Simulation summary

[PBE+D3(BJ)] cubic Au₅Cd₈ in I-43m, cubic, neutral Cd vacancy (V_Cd) (11-fold site), 26-atom supercell, Cd-rich conditions (remark: doubtful: it includes the strain energy of another functional's geometry): E_f = 0.68 eV
[PBEsol] Mg2SnS3 in Immm, neutral S vacancy (site 2 of 2), 30-atom cell, from the pure elements: E_f = 3.01 eV
[PBEsol] monoclinic Cr₅Te₈, neutral Cr self-interstitial (Crᵢ), 26-atom supercell, Te-rich conditions: E_f = 0.95 eV
[PET-OMAD-S (machine-learned potential)] tetragonal MgPd₅P in P4/mmm, tetragonal, neutral Mg on the Pd site (Mg_Pd) (12-fold site), 28-atom cell, chemical potentials of the pure elements: E_f = -0.08 eV
[PBE] rhombohedral Sn₂GeSi in R3m, rhombohedral, neutral Si on the Ge site (Si_Ge), 28-atom cell, chemical potentials of the pure elements: E_f = 0.24 eV
[PET-MAD-S 1.6 (machine-learned potential)] trigonal Nb₂S₃Se in P3m1, trigonal, neutral Se vacancy (V_Se), 24-atom cell, chemical potentials of the pure elements (remark: doubtful: it includes the strain energy of another functional's geometry): E_f = 2.25 eV
[PBE] tetragonal Ca₂ZnN₂ in I4/mmm, tetragonal, neutral Zn on the Ca site (Zn_Ca), 25-atom cell, chemical potentials of the pure elements (remark: doubtful: it includes the strain energy of another functional's geometry): E_f = 2.85 eV
[PBE+D3(BJ)] trigonal MoReSn₂S₈ in P3m1, trigonal, neutral S vacancy (V_S) (site 1 of 8), 36-atom cell, chemical potentials of the pure elements: E_f = 1.21 eV
[WC] CuCrS2 in R3m, neutral S-on-Cu antisite, under +3% of biaxial strain in the (0001) plane, 28-atom cell, from the pure elements (remark: doubtful: it includes the strain energy of another functional's geometry): E_f = 1.35 eV
[PBEsol] monoclinic MgCdZnO₃ in Cm, monoclinic, neutral Cd vacancy (V_Cd) (site 1 of 2), 36-atom cell, chemical potentials of the pure elements: E_f = 5.02 eV
[SCAN] rhombohedral GaAlP₂ in R3m, rhombohedral, neutral Ga self-interstitial (Gaᵢ), 28-atom cell, chemical potentials of the pure elements (remark: doubtful: it includes the strain energy of another functional's geometry): E_f = 3.87 eV
[PBEsol] trigonal Ti₂HfCN₂ in P-3m1, trigonal, neutral C vacancy (V_C), 24-atom cell, chemical potentials of the pure elements (remark: doubtful: it includes the strain energy of another functional's geometry): E_f = 1.34 eV
[optB88-vdW] cubic Si₇C in P-43m, cubic, neutral C vacancy (V_C), 32-atom supercell, Si-rich conditions (remark: doubtful: it includes the strain energy of another functional's geometry): E_f = 3.39 eV
[PBE] cubic Li₂AgSn in Fm-3m, cubic, neutral Sn vacancy (V_Sn), 32-atom cell, chemical potentials of the pure elements: E_f = 0.87 eV
[WC] trigonal CdHgZnS₃ in P3m1, trigonal, neutral S vacancy (V_S) (next to 3 Cd and 1 Hg), +2% biaxial strain in the (0001) plane of the ordered structure, 24-atom supercell, referenced to the pure elements (remark: doubtful: it includes the strain energy of another functional's geometry): E_f = 2.36 eV
[PW91] Cu, neutral Cu self-interstitial (Cuᵢ), 27-atom cell, chemical potentials of the pure elements (remark: doubtful: it includes the strain energy of another functional's geometry): E_f = 5.94 eV